Calculated properties

According to GGA-PBEsol, the Ru-substituted Σ27 (1 -4 1)/(-11 -4 5) asymmetric boundary (Al site, θ = 35.4°) of CsCl-type RuAl (7.06 antisite defects per nm², lowest-energy structure found) (remark: not checked against measurements) has a segregation energy averaged over the antisite atoms (from a substitutional site in bulk RuAl, negative = favourable) of -0.81 eV.